First-principles data

Q: What does DFT (PBEsol) give for La2TeS in R-3m?
A: The formation energy is -1.93 eV per atom.

Q: What does r2SCAN+D3(BJ)-ATM give for monoclinic InLa2SbTe6 in Cm?
A: The formation energy is -0.97 eV per atom.

Q: What does r2SCAN+D3(BJ) give for rhombohedral Al2BiLiO6 in R3?
A: The formation energy is -2.29 eV per atom.

Task: estimate the HSE06 hybrid DFT result for tetragonal NbPt2Ru4Ta in I4/mmm.
Answer: formation energy -0.57 eV per atom

Q: What does HSE06 hybrid DFT give for rhombohedral CSbZr2 in R-3m (remark: doubtful: it includes the strain energy of another functional's geometry)?
A: The formation energy is -0.86 eV per atom.

Task: estimate the DFT-LDA result for rhombohedral GaSb3Se4Te2 in R3m (remark: doubtful: it includes the strain energy of another functional's geometry).
Answer: formation energy -0.19 eV per atom

Task: estimate the PET-OMAD-S (machine-learned potential) result for monoclinic Cu2GeHgSe3Te in Cm.
Answer: formation energy -0.19 eV per atom

Task: estimate the r2SCAN meta-GGA result for La2Rh3Ni in R-3m.
Answer: formation energy -0.65 eV per atom

Q: What does SG4 give for rhombohedral Br6SrTh in R-3?
A: The formation energy is -1.89 eV per atom.

Q: What does optB88-vdW give for hexagonal GaMgRh in P-62m (remark: doubtful: it includes the strain energy of another functional's geometry)?
A: The formation energy is -0.48 eV per atom.

Q: What does rVV10 give for monoclinic HfNb2Se8Ti in C2/m?
A: The formation energy is -0.95 eV per atom.

Measurements on In2Te5 (phase not stated) find a formation enthalpy of -191.7 kJ/mol.
Q: What does DFT-LDA give for diindium pentatelluride(I) (remark: doubtful: it includes the strain energy of another functional's geometry)?
A: The formation energy is -0.17 eV per atom.

Task: estimate the MACE-MPA-0 (machine-learned potential) result for triclinic AlNb4O16Sb3 in P1.
Answer: formation energy -2.34 eV per atom

Q: What does PET-OMat-S (machine-learned potential) give for monoclinic Cd3MgSSe3 in Pm?
A: The formation energy is -0.80 eV per atom.

Task: estimate the r2SCAN+SOC result for orthorhombic Mo2Si8TaW in Pmmm.
Answer: formation energy -0.40 eV per atom

Task: estimate the DFT (PBEsol) result for Rb2TeO4 in I4/mmm.
Answer: formation energy -1.40 eV per atom